- rhombohedral ordered Mg0.5Zn0.5SiO3 (R3), uniaxial strain ε = -1.2% along [11-20]: PBEsol a-axis length 4.752 Å, c-axis lattice parameter 13.73 Å, mass per unit volume 4.526 g/cm3, nearest-neighbor distance averaged over all atoms 1.810 Å, shortest Mg–neighbor distance in the first coordination shell 1.994 Å, maximum first-shell bond length around magnesium 2.193 Å